Compound  Space group  System  Method  Remark  Result
wurtzite AlN  P63mc  Be on Al's site next to interstitial H  HSE06  -  metastable trap level Et − Ev (-1/-2) 2.95 eV; metastable trap depth Ec − Et (-1/-2) 2.65 eV
sinoite (Si2N2O)  -  pair made of a N-on-O antisite defect and the H interstitial (N_O–H_i)  r2SCAN  -  metastable trap level Et − Ev (-1/-2) 3.61 eV
HfZrO4  Pc  pair made of Al substituting for Hf and Sr substituting for Hf (AlHf–SrHf), atomically ordered alloy  r2SCAN  -  metastable trap level Et − Ev (-2/-3) 0.88 eV
alpha-Al2O3  R-3c  Zn on Al's site next to Zr on Al's site  r2SCAN  Zn_Al–Zr_Al(-3) has rearranged away from the named sites; some electrons of Zn_Al–Zr_Al(-3) may be the host's own  metastable trap level Et − Ev (-2/-3) 7.00 eV